Calculated properties

We ran ωB97M-V/C-PCM//B3LYP-D4 on the Si–O bond-breaking reaction of the OH⁻ anion with the aluminum silicate cluster SiF3-OAl(OH)2(H2O) in water (3 additional explicit water molecules, 1 M etchant, associative mechanism) (remark: this method missed its lab check; the change with temperature is unreliable; rough, as its top isn't a saddle; the metal has fewer neighbors than in many solids, so may react far more easily than its film; the metal may hold too few waters; forms with a further bridge, which can be much lower, were left out) and found that its log10 of the Eyring rate per bond in s⁻¹ (80 °C, 1 mol/L of etchant) is 8.0.
We ran r²SCAN on (111) cleavage with H occupying interstitial sites on the fracture plane in C (Fd-3m, cubic) (2 H per primitive in-plane unit cell (planar density 36.48 × 10¹⁴ cm⁻²), electrically neutral cell, fracture plane between layers 1.54 Å apart, H inside the crystal before fracture) (remark: the guests by themselves already part the crystal) and found that its Bader charge of H (the lower of its 2 distinct values) is -0.03 e, its Bader charge of H (the higher of its 2 distinct values) is -0.02 e, its shortest H-C distance is 1.104 Å and its expansion normal to the sheet is 3.12 Å.
We ran DD-r2SCAN on the lanthanum-titanium pair (La_Zr–Ti_Zr) in baddeleyite (ZrO2) (minimum-energy configuration at every charge state) (remark: not checked against measurements) and found that its relaxation volume (charge -1, Fermi level at the valence band top) is 11.7 Å³, its relaxation volume (charge -1, Fermi level at the conduction band bottom) is 11.4 Å³, its slope of the formation energy with tensile biaxial strain in the (001) plane (charge -1, Fermi level at the valence band top) is -111 meV/% and its slope of the formation energy with tensile strain under uniaxial stress along [100] (charge -1, Fermi level at the valence band top) is -97 meV/%.
When a C atom (in C9H15Pt; bonded to 3 H and Pt; 5.7 Å above the adsorbate-free surface's top heavy atom) of the adsorbed product of the step Pt(MeCp)Me3 → C9H15Pt* + H* (Pt(MeCp)Me3 dissociates at a C-H bond of the ring's methyl) on Pt(111) (clean surface) (adsorbed at a surface density of 0.94 × 10¹⁴ per cm²) is calculated with r2SCAN on r2SCAN+rVV10 geometries (remark: the program warned about the relaxation's electronic state; the product may have lower forms; a charge-transfer final state, so the main line may lie higher), the Bader charge of C (with the core hole, counting its charge) is -1.06 e and the adsorbate's gain of Bader electrons with the core hole (which overstates the charge transfer) is 0.79.
We ran PBEsol ΔSCF on r2SCAN+rVV10 geometries on a C atom (bonded to H, 2 C and Ru; C-C 1.49 to 1.50 Å, C-Ru 2.16 Å) of intact adsorbed RuCp2 on Rh(111) (clean surface) (adsorbed at a surface density of 1.01 × 10¹⁴ per cm²) (remark: not checked against measurements; partly dissociated, with a bond stretched by over 18%; at best metastable, as a reacted form is lower) and found that its core-level C 1s binding-energy shift (relative to C bonded to H, 2 C and Ru in gaseous RuCp2, after adding the adsorbate-free surface's work function) is -1.10 eV.
We ran HISS on N on O's site in amorphous In-Ga-Zn oxide (In:Ga:Zn = 1:2:1) (at an O site originally bonded to Ga at 1.82 Å, Ga at 1.87 Å, In at 2.08 Å) (remark: a learned potential made the glass; not checked against measurements, and a related check on crystals missed; a single hole may be bound too weakly; one site in one model; includes a lasting rearrangement of the glass) and found that its effective correlation energy U is 0.99 eV.
We ran DD-RSH-CAM on a platinum-for-lead substitution in ordered PbZr0.5Ti0.5O3 (R3m, rhombohedral) (substitutional site 3a, coordination number 9 with O ligands, mean bond length at the site 2.77 Å) (remark: a further charge may be stable) and found that its highest stable charge is 4 e and its lowest stable charge is 0.00 e.
When a vacancy of O next to interstitial H in alpha-quartz SiO2 (P3221) (net spin 0 μB at charge +3 and 1 μB at charge +2) is calculated with HISS (remark: one charge is never the lowest (negative U); the pair isn't bound at some charges; an unsure charge correction; the carrier changes its orbital on the way; from an extrapolated curve; such barriers missed their lab check, and real ones can be far lower), the classical capture barrier from the configuration-coordinate curves (electron capture at charge +3) is 0.56 eV.
We ran HSE06 on a titanium-for-gallium substitution in monoclinic Ga2O3 (Ga site with 6 O ligands, mean bond length 2.00 Å, net spin moment 0 μB when the charge is +1 and 1 μB when it is 0) (remark: such values missed their lab check) and found that its relaxation energy (charge +1, from the geometry of charge 0) is 1.06 eV, its Huang Rhys factor (charge +1, from the geometry of charge 0) is 18, its effective phonon energy (charge +1, along the +1/0 configuration coordinate) is 54 meV, its relaxation energy (charge 0, from the geometry of charge +1) is 1.08 eV, its Huang Rhys factor (charge 0, from the geometry of charge +1) is 19 and its effective phonon energy (charge 0, along the +1/0 configuration coordinate) is 51 meV.
We ran a mean-field microkinetic model on rev-vdW-DF2 (worse than guessing on published processes) on thermal ALD of nickel on a Ni(111) surface from Ni(iPr-dad)2 (iPr-dad = 1,4-diisopropyl-1,4-diazabutadiene) followed by N2H4 (doses: 10 Pa for 2 s then 100 Pa for 10 s, with 5 s purges, iPr-dad: 1,4-diisopropyl-1,4-diazabutadiene) (remark: this model missed its lab check; the model has no sink for the precursor's carbon, so any that stays limits growth; saturation is unsure, as dense layers rebuild the surface; the precursor may go on decomposing, so the real window may end far lower; the film may be impure) and found that its lowest temperature of the ALD window (scanned from 50 to 400 °C) is 300 °C.
When a Cl atom (bonded to 3 Y of the surface) of reacted HfCl4 (split into Cl3Hf (on O and Y) and Cl (on Y)) on hydroxylated bixbyite Y2O3(111), with 3.1 bridging OH per nm² (coverage 0.52 per nm²) is calculated with r2SCAN ΔSCF on r2SCAN+rVV10 geometries (remark: not checked against measurements; other products may be lower), the core-level Cl 2p3/2 binding-energy shift (relative to Cl bonded to Hf in gaseous HfCl4) is -4.10 eV, the initial-state part of the Cl 2p3/2 shift (relative to Cl bonded to Hf in gaseous HfCl4) is -2.98 eV and the final-state (screening) part of the Cl 2p3/2 shift (relative to Cl bonded to Hf in gaseous HfCl4) is -1.12 eV.
When an O atom (bonded to 3 In and 1 Zn; 3.19 Å from the defect) at an O vacancy with one H 3.1 Å away (charge -1; as H on metal; the missing O was bonded to 1 Ga and 2 Zn; the metals nearest to the vacant site are Zn at 1.6 Å, Ga at 1.6 Å, Zn at 2.2 Å, Zn at 2.6 Å and In at 3.3 Å) in amorphous indium gallium zinc oxide with an atomic ratio of In:Ga:Zn = 2:1:1 is calculated with LAK on r2SCAN geometries (remark: such values missed their lab check; a learned potential made the glass; the structure isn't a minimum in HSE06; it may ionize in a larger cell; metals trap two of the electrons, and in HSE06 such forms are almost never as stable as charge +1), the quadrupole coupling C_Q of ¹⁷O is 4.43 MHz.
When the recoil ejection of H from the surface of a-HfO2 with OH at 6.7 per 100 Å² (single trajectory, topmost H bonded to 1 surface O atom and given 6.176 eV of kinetic energy along the outward normal, 1.19 nm² supercell, T = 0 K) is calculated with r2SCAN molecular dynamics (remark: a learned potential made the glass), the magnetic moment within the H's atomic spheres (at 1.64 fs) is 0.00 μB, the magnetic moment within the H's atomic spheres (at 3.75 fs) is 0.00 μB, the magnetic moment within the H's atomic spheres (at 7.9 fs) is 0.31 μB and the magnetic moment within the H's atomic spheres (at 17.21 fs) is 0.38 μB.
We ran HSE06 on r2SCAN geometries on a Zn atom (bonded to 4 O at 1.96 to 2.04 Å) in amorphous InZnO_x (In/Zn = 1/1) (quenched, defect-free, sample ID 6) (remark: such values missed their lab check; a learned potential made the glass) and found that its quadrupole coupling C_Q of ⁶⁷Zn is 16.1 MHz.
When the strontium-tungsten pair (Sr_Hf–W_Hf) in ordered Hf0.5Zr0.5O2 (Pc, monoclinic) (polar orthorhombic phase, Hf and Zr in alternate (001) planes, charge -2, spin 1, about C1 symmetry, nucleus: Sr with 8 O at 2.26 to 3.02 Å, part of the defect, 3.71 Å from the atom with the most spin) is calculated with PBEsol on HSE06 geometries, the quadrupole coupling eQVzz/h of ⁸⁷Sr is 43.7 MHz and the net spin on the atom (in its Voronoi cell) is 0.003 electrons.
When an O atom (bonded to 3 Ga at 1.84 to 1.92 Å) in amorphous InGaO_x (In/Ga = 1/2) (quenched, defect-free, sample ID 3) is calculated with r²SCAN (remark: such values missed their lab check; a learned potential made the glass), the quadrupole coupling C_Q of ¹⁷O is 7.03 MHz and the field-gradient asymmetry η is 0.17.
When tetrakis(dimethylamino)tin (TDMASn) adsorbed on the bare Ta(110) surface (coverage 0.81 per nm², reacted: split into SnC6H18N3 (on Ta), C2H4N (on Ta) and 2 × H (on Ta), 1 Sn-N and 2 C-H bonds opened) is calculated with r2SCAN+rVV10 (remark: this method missed its lab check), the reactive adsorption energy from the gas (negative if exothermic) is -8.42 eV.
When one impact of a neutral 50 eV Ar atom on bare (110) face of W (θi = 55° from the normal, impact parameters b1 = 1.28 Å and b2 = 1.59 Å (both top-layer W), Ts = 0 K, depth = 0 at the topmost host atom, negative above) is calculated with r2SCAN molecular dynamics (remark: one trajectory, not a mean), the gain in potential energy (at 102.4 fs) is 3.02 eV and the gain in potential energy (at 144.1 fs) is 3.12 eV.
When a Si atom (in C2H7Si; bonded to H and 2 C, and to N of the surface) of reacted SiHMe3 (split into C2H7Si (on N and Si) and CH3 (on Si)) on bare (0001) β-Si3N4 (adsorbed at a surface density of 0.67 × 10¹⁴ per cm²) is calculated with PBEsol ΔSCF on r2SCAN+rVV10 geometries (remark: its lab check passed, but had no case like this; the surface is metastable, as it has a lower form; other products may be lower), the core-level Si 2p3/2 binding energy (from the vacuum level of the adsorbate-free surface, calibrated to one measured line) is 107.20 eV and the core-level Si 2p3/2 binding-energy shift (relative to the substrate's own line) is 0.47 eV.
When a Cl atom (bonded to 3 Pd of the surface; one of 2 alike) of reacted Cl2 (split into 2 × Cl (on Pd)) on Pd(111) (clean surface) (adsorbed at a surface density of 0.95 × 10¹⁴ per cm²) is calculated with RPBE ΔSCF on r2SCAN+rVV10 geometries (remark: not checked against measurements; other products may be lower), the core-level Cl 2p3/2 binding-energy shift (relative to Cl bonded to Cl in gaseous Cl2, after adding the adsorbate-free surface's work function) is -4.64 eV.
We ran RPBE ΔSCF on r2SCAN+rVV10 geometries on an F atom (in F5W; bonded to W) of the adsorbed product of the step N-H* + WF6 → N-WF5* + HF on TiN(111), with a full layer of NH in the places of the next N (coverage 1.08 per nm²) (remark: its lab check passed, but had no case like this; an idealized termination; the product may have lower forms; a charge-transfer final state, so the main line may lie higher) and found that its core-level F 1s binding energy (from the Fermi level, calibrated to one measured line) is 683.66 eV.
When an N vacancy near the interface of SiO2 on Si3N4 (model 2) (4.9 Å into the amorphous Si3N4 from interface 2, at a site bonded to 3 Si) is calculated with TASK (remark: one site in one model; the carrier is trapped on other atoms nearby; its rebonding leaves an atom further out short of a bond; not converged with the cell's size; the same calculation in HSE06 missed its lab check), the effective correlation energy U (charge +1) is 1.80 eV.
When an O atom (bonded to 4 In at 2.13 to 2.23 Å) (the lower in coupling of 2 such) in amorphous In-Zn oxide (In:Zn = 5:1) (defect-free, quenched sample 3) is calculated with r²SCAN (remark: such values missed their lab check; a learned potential made the glass; the sign means little, as η is near 1), the quadrupole coupling C_Q of ¹⁷O is -1.79 MHz and the field-gradient asymmetry η is 1.
We ran HSE06 on an O vacancy in amorphous In-Y oxide (In:Y = 5:1) (mean over 6 sites with 3 In around the O site, Fermi level at the conduction band minimum, against ½O2) (remark: a learned potential made the glass; not checked against measurements) and found that its formation energy (charge +2) is 2.93 eV.
We ran PBEsol on HSE06 geometries on the gold-bismuth pair (Au_Si–Bi_Si) in diamond cubic Si (charge +1, spin 3/2, about C3v symmetry, nucleus: Si with 4 Si at 2.35 to 2.36 Å, 5.92 Å from the atom with the most spin, mean of 6 alike) (remark: the ground state is unsure; not a gapped ground state in this method; the isotropic part lacks core polarization) and found that its isotropic ²⁹Si hyperfine coupling a is -5.37 MHz and its axial ²⁹Si hyperfine coupling b (A∥ = a + 2b) is -1.35 MHz.
We ran harmonic transition-state theory on r2SCAN+rVV10//rev-vdW-DF2 on the surface reaction RuF5* → RuF4* + F* on CsCl-type RuSi (110), Ru/Si-terminated, carrying 10.3 H per nm² beforehand (in-plane cell area 0.97 nm²) (remark: the same calculation in rev-vdW-DF2 missed its lab check on clean surfaces' barriers; the barrier may be far too high, as the path may not begin at the reactant's lowest pose; the layer rearranges into a higher form than its reference, and a lower one may exist; the barrier may be far too high, as the top wasn't joined to the reactant; no saddle, as the path falls straight to the products; may be too fast, as any rise to the separated fragments isn't counted) and found that its log10 of the reaction probability per collision from the gas (300 °C, if the layer doesn't block it) is 0.0.
When a Zn atom (bonded to 4 O; to 5 O without the defect; 2.26 Å from the defect) at an O vacancy (charge +2; the missing O was bonded to 2 In and 2 Zn; nearest metals In at 1.8 Å, Zn at 2.0 Å, Zn at 2.3 Å, In at 3.0 Å and Ga at 3.3 Å) in amorphous In-Ga-Zn oxide (In:Ga:Zn = 2:3:1) is calculated with HSE06 on r2SCAN geometries (remark: such values missed their lab check; a learned potential made the glass), the quadrupole coupling C_Q of ⁶⁷Zn is 47.9 MHz.
When a rhodium-for-beryllium substitution in alpha-BeO is calculated with r²SCAN, the distance from the Rh atom to its nearest neighbour, O (charge 0) is 2.01 Å, the displacement of the Rh atom from the lattice site (charge 0) is 0.03 Å, the distance from the Rh atom to its nearest neighbour, O (charge -1) is 2.06 Å, the displacement of the Rh atom from the lattice site (charge -1) is 0.16 Å, the distance from the Rh atom to its nearest neighbour, O (charge -2) is 2.05 Å and the displacement of the Rh atom from the lattice site (charge -2) is 0.26 Å.
We ran r²SCAN on a nitrogen-for-oxygen substitution in anatase (TiO2) (M_tot = 1 μ_B at q = +4, M_tot = 2 μ_B at q = +3, metastable state at q = +4) (remark: it has rearranged away from the named sites; one charge is never the lowest (negative U); one vibration describes it poorly; the host also self-traps holes; from an extrapolated curve; such barriers missed their lab check, and real ones can be far lower) and found that its classical capture barrier from the configuration-coordinate curves (hole capture at charge +3) is 0.07 eV and its Marcus capture barrier (hole capture at charge +3) is 0.09 eV.
We ran r2SCAN+rVV10 on the reaction O-H* + O-In(NMe2)2* → (O)2In(NMe2)* + HNMe2 (later ligand exchange; following O-H* + In(NMe2)3 → O-In(NMe2)2* + HNMe2; the grafted In is bonded to two O of the surface) on hydroxylated bixbyite In2O3(111), OH_br density = 3.4 nm⁻² (br = bridging) (A = 1.78 nm² per surface cell) and found that its Bader charge of the reacting O atom at the transition state is -1.28 e, its Bader charge of the reacting H atom at the transition state is 0.56 e, its Bader charge of the reacting In atom at the transition state is 1.68 e and its Bader charge of the reacting N atom at the transition state is -1.16 e.
When the gas-phase oxidative addition Mo(EtCp)2 + NH3 → MoH(EtCp)2(NH2) is calculated with ωB97X-D3(BJ), the N-H distance (broken bond, in the product) is 2.37 Å, the N-H Mayer bond order (broken bond, in the product) is 0.00, the Mo-N distance (new bond in the product) is 2.08 Å, the Mo-N Mayer bond order (new bond in the product) is 0.92, the Mo-H distance (new bond in the product) is 1.66 Å and the Mo-H Mayer bond order (new bond in the product) is 0.83.
When an iridium-for-indium substitution in ordered In0.75Al0.25As (P-43m, cubic) (ordered alloy) is calculated with DD-RSH-CAM (remark: spin-orbit coupling matters here, and is left out; less sure for a partly filled d or f shell; a charge may not be stable), the transition level above valence band (+2/+1) is 0.18 eV and the transition level below conduction band (+2/+1) is 0.98 eV.